r2SCAN run on α-Al2O3 [R-3c], C on O's site next to La on Al's site, charge 0, C1 symmetry, local vibrational mode: the highest of 2 (remark: its lab check passed, but had no case like this) finished: harmonic wavenumber = 991 1/cm, harmonic LVM frequency (defect carbon as ¹³C instead of ¹²C) = 963 1/cm
PBEsol run on ZrO2 (polar orthorhombic, No. 29) doped with Ga on 3.12% of cation sites and F on 1.56% of anion sites, stress-free, one quasi-random Zr31GaO63F cell (remark: not checked against measurements) finished: K_VRH = 200 GPa, arithmetic mean of the Voigt and Reuss shear moduli = 99 GPa
HSE06 + Boltzmann transport with a constant relaxation time run on SrHg3 [P63/mmc], r2SCAN structure (remark: the same calculation in r2SCAN missed its lab check on Hall coefficients for a constant mean free path; a component's sign depends on the scattering that is assumed) finished: ordinary RH (B ∥ a, B → 0, 295 K) = -3.07 ×10⁻¹⁰ m³/C, ordinary Hall coefficient R0 in the low-field limit (T = 295 K, H ∥ c, negative for electrons) = 0.029 ×10⁻¹⁰ m³/C, orientationally averaged weak-field ordinary Hall coefficient at 295 K = -2.04 ×10⁻¹⁰ m³/C
r²SCAN+rVV10 run on an antiparallel bilayer of PtSe2 midway between AbC AcB and AbC BaC stacking, under a vertical pressure of 8 GPa, sites lettered from the bottom, anions in capitals (remark: not checked against measurements) finished: H − H(AbC AcB) = 89.49 meV per unit cell, vertical separation between the closest atomic planes of neighboring layers = 2.489 Å
HSE06 run on near-interface Si dangling bond with three Si back-bonds at SiO2/Si(001) in model 3, 0.8 Å into the Si from interface 2, total charge -1, reaction: Si-H + H in a bond of the channel → bare Si + H2 (remark: one path at one site in one model; the bonds that change differ from those named; the products have a lower arrangement; this method missed its lab check) finished: energy of the final state relative to the neutral dangling bond alone, H2 in the gas and an electron at the conduction edge of Si = 0.53 eV
ωB97X-D3(BJ) run on intermediate in the gas-phase ligand-exchange reaction RhCl(PF3)2 + AlH3 → RhH(PF3)2 + AlH2Cl, singlet, with both the old and the new bonds finished: S − ΣS(free reactants) at 298 K, 1 bar = -152.7 J/(mol K), rhodium–aluminum interatomic distance for the additional bond joining the reactants = 2.72 Å, Rh-Al MBO (additional reactant–reactant bond) = 0.29, sum of Hirshfeld atomic charges Σq over the fragment from reactant 1 = 0.08 e
harmonic transition-state theory on RPBE//rev-vdW-DF2 run on surface reaction SiHI_ads → SiH_ads + I_ads on tetragonal MoSi2(110) terminated by both Mo and Si atoms (remark: the saddle is mainly another motion than the bond's breaking) finished: 200 °C forward rate constant, log10(k/s⁻¹) = 10.9, 300 °C forward rate constant, log10(k/s⁻¹) = 11.2, 400 °C forward rate constant, log10(k/s⁻¹) = 11.3, 300 °C reverse rate constant per site at unit coverages, log10(k/s⁻¹) = 6.4
r²SCAN+rVV10 run on clean Ru(0001), MoO2Cl2 adsorbed on a full inhibitor layer of bis(dimethylamino)dimethylsilane (bound by SiMe2(NMe2)2 → SiC6H17N2* + ½ H2; 1.9 per nm²), 1.57 nm² cell (remark: it binds more strongly between the inhibitors; the adsorbed precursor is ionized, so this holds only at about one per cell) finished: minimum Mo(molecule)–H(inhibitor) distance = 2.98 Å, h(Mo) of the precursor above the uppermost heavy atom of the unperturbed layer = -0.1 Å, Bader charge of the adsorbate = -0.75 e
r²SCAN+rVV10 run on freestanding (111)-oriented nonpolar Pbcn HfO2 thin film with a thickness of 5 cation layers, indexed on a 4.9 × 5.7 × 5.2 Å cell, at -3% biaxial strain, bare (remark: not checked against measurements; the film left that phase as it relaxed, and what it became depends on the search) finished: surface excess energy per unit area, averaged over both sides and referenced to the equally strained crystal = 1.370 J/m^2, E_rel (ref. bulk m-phase, P21/c, at zero strain) = 571.7 meV per cation, magnitude of the vacuum-level step across the film = 0.00 eV
ωB97M-V//r²SCAN+rVV10 run on a-SiO2 in the dried state (surface concentration of free OH: 1.4/nm²) with Si sites that are strained and exposed, reaction Ru(tmm)(CO)3 → Ru(tmm)(CO)2* + CO (Ru(tmm)(CO)3 = tricarbonyl(trimethylenemethane)ruthenium) at a full inhibitor layer of aniline (bound by aniline → C6H6N* + H*; 1.4 per nm²), less one molecule per cell,, 1.45 nm² cell (remark: not checked against measurements; an unconfirmed saddle; one patch of a glass that a learned potential made; the slab has a lower form) finished: transition-state energy relative to the separated reactants = 1.08 eV, transition-state energy relative to the adsorbed state = 1.79 eV, increase in TS energy caused by the inhibitor, relative to the uninhibited surface, each at its best site = 0.09 eV
HSE06 on r²SCAN geometries run on amorphous InGaZnO4 quenched at 270 K/ps, O atom (bonded to 2 In, 1 Ga and 1 Zn; 2.61 Å from the defect) at an O vacancy (charge +2; the missing O was bonded to 3 In and 1 Ga; nearest metals In at 2.2 Å, In at 2.3 Å, Ga at 2.3 Å, In at 2.7 Å and In at 3.4 Å) (remark: such values missed their lab check; a learned potential made the glass; the structure isn't a minimum in HSE06) finished: ¹⁷O quadrupolar coupling constant C_Q = -1.15 MHz
r2SCAN run on amorphous In-Ga-Zn oxide (In:Ga:Zn = 1:3:2), O atom (bonded to 1 In, 1 Ga and 1 Zn; 1.78 Å from the defect) at interstitial H (charge -1; as a hydroxyl; nearest metals Ga at 2.4 Å, In at 2.7 Å, In at 2.8 Å, Ga at 3.1 Å and Zn at 3.4 Å) (remark: not checked against measurements; a learned potential made the glass; metals trap two of the electrons, and in HSE06 such forms are almost never as stable as charge +1; without the cell's charged background, about 0.2 eV higher per unit of positive charge; with the core hole its sign may differ) finished: initial-state O 1s binding energy relative to the average for oxygen in the defect-free film = -0.12 eV, O 1s binding energy shift in the initial-state approximation, relative to the same atom without the defect = 0.54 eV
rev-vdW-DF2 run on 4-layer WSe2 slab with stacking order AbA BcB CaC AbA, sites lettered from the bottom, anions in capitals, doped by two symmetric gates, carriers at 300 K, atoms held fixed (remark: not checked against measurements) finished: layer-resolved hole fraction (layer 1 from the bottom, nh = 3×10¹³ cm⁻²) = 0.13, layer-resolved hole fraction (layer 2 from the bottom, nh = 3×10¹³ cm⁻²) = 0.26, layer-resolved hole fraction (layer 3 from the bottom, nh = 3×10¹³ cm⁻²) = 0.33, layer-resolved hole fraction (layer 4 from the bottom, nh = 3×10¹³ cm⁻²) = 0.28, layer-resolved hole fraction (layer 1 from the bottom, nh = 1×10¹³ cm⁻²) = 0.06, layer-resolved hole fraction (layer 2 from the bottom, nh = 1×10¹³ cm⁻²) = 0.27
r²SCAN-D4/SMD//B3LYP-D4 with 12 explicit outer waters run on the aqueous equilibrium H2CO3 ⇌ HCO3⁻ + H⁺, ligand, in any protonation state: carbonate (remark: the method's mean absolute error on like measurements is 2.0 log units) finished: negative base-10 logarithm of the acid dissociation constant at 25 °C = 2.9
ωB97M-V/SMD//B3LYP-D4 run on the aqueous reaction Si(OH)2(NH2)(OSiH3) + H2O → Si(OH)3(NH2) + SiH3(OH), undissociated molecules at 1 mol/L in pure water, no explicit solvent (remark: checked against only a few measurements) finished: Gibbs free energy of reaction at 25 °C = 5.2 kJ/mol, electronic reaction energy ΔE = 19.2 kJ/mol
PBEsol run on wurtzite AlN with Mg on 16.7% of the cation sites and Ge on 16.7% of the cation sites, stress-free, one quasi-random Al32Mg8Ge8N48 cell (remark: the same calculation in r2SCAN+rVV10 missed its lab check) finished: high-frequency dielectric constant perpendicular to the c axis = 4.84, εzz^∞ (z ∥ c) = 5.06